We ran DFT (PBEsol) on Hf4ZrO10 (C2/m) and found that its lattice parameter a is 11.79 Å, its cell length b is 3.557 Å, its c lattice constant is 8.711 Å, its D_calc is 10.08 g/cc, its avg. NN distance r_NN is 2.169 Å and its cell angle beta (conventional cell) is 119.5 deg.